First-principles data

We ran r²SCAN on the (001) surface of Y3Bi2O (space group P4/nmm) and found that its adsorption energy of whole H2 in r2SCAN is -0.19 eV.
We ran r²SCAN on a (001)-oriented surface of TiNi15Cu14H16 (space group P1) and found that its adsorption energy of whole H2 in r2SCAN is -0.27 eV.
When the (10-1) surface of Sc5ZrGe3Se3 (space group Cm) is calculated with r²SCAN, the adsorption energy of whole H2 in r2SCAN is -0.31 eV.
We ran r²SCAN on a (001)-oriented surface of Rh3In2Al (space group P2/m) and found that its adsorption energy of whole H2 in r2SCAN is -0.15 eV.